{"compound": "Pt₆Ni₅Si", "space_group": "Cmmm", "system": "(010)-oriented surface, 5.8 Å thick film", "method": "DFT (LDA)", "DOS within ~0.2 eV of E_F [states/eV per atom]": 1.604, "DOS spin polarization near E_F [%]": -44.30, "highest spin moment of any atom [μB]": 0.702}
{"compound": "HfNi₂Si₂", "space_group": "I4/mmm", "system": "(100)-oriented surface, 3.7 Å thick film", "method": "DFT-PBEsol", "DOS within ~0.2 eV of E_F [states/eV per atom]": 0.613}